DFT results

When the Ti₆N₅ (131) surface in C2/m is calculated with DFT-r2SCAN, the E_vac − EF is 2.88 eV.
We ran DFT-HSE06 on KB₄CN₃ in Cmcm and found that its computed direct gap Eg^dir is 2.61 eV.